crystal; symmetry; theory; second-order elastic constant C11 [GPa]; second-order elastic constant C12 [GPa]; second-order elastic constant C13 [GPa]; second-order elastic constant C33 [GPa]; second-order elastic constant C44 [GPa]; second-order elastic constant C66 [GPa]
NiZnAl4; I41/amd; r²SCAN; 153; 75.1; 70.5; 179; 64.3; 73.6